Calculated properties

| compound | symmetry | functional | powder SHG coefficient [pm/V] | max. d_SHG (all polarizations parallel) [pm/V] | Miller's delta [pm/V] |
|---|---|---|---|---|---|
| PbGe₄O₉ (lead tetragermanate) | C2 | r²SCAN | 0.86 | 1.20 | 0.044 |
| As4 Si1 Sn1 Zn2 | I-4 | r²SCAN | 110 | 150 | 0.081 |